Simulation summary

formula, symmetry, system, functional, remark, result
Y, P63/mmc, "cleavage fracture on (01-12) planes, cleaved between atomic layers spaced 1.42 Å apart", DFT (r2SCAN), "a lower, probably false magnetic state was set aside", broken-bond density 31.7 per nm²; longitudinal elastic constant normal to the plane 71 GPa
ZnTe, F-43m, "cleavage fracture on (110) planes, both surfaces Zn–Te terminated, initial interplanar distance 2.16 Å at the cleavage plane", DFT (r2SCAN), -, broken-bond density 7.6 per nm²; longitudinal elastic constant normal to the plane 89 GPa
Al2O3, R-3c, "cleavage on the (10-14) plane, corundum-type structure, a cut that shares one atomic plane's atoms between the two sides, with O outermost on both sides", DFT (r2SCAN), "this cut was chosen for its relaxed work, and a flat one may break fewer bonds", broken-bond density 24.1 per nm²
TiSi2, Cmcm, "cleavage fracture on (011) planes, C49-type structure, axes a < c < b, cut along a corrugated surface whose sides mesh by 0.40 Å, Si terminating both sides", DFT (r2SCAN), "this cut was chosen for its relaxed work, and a flat one may break fewer bonds", broken-bond density 36.5 per nm²
Hf, P63/mmc, "cleavage fracture on (0001) planes, cleaved between atomic layers spaced 2.52 Å apart", DFT (r2SCAN), -, broken-bond density 34.0 per nm²; longitudinal elastic constant normal to the plane 206 GPa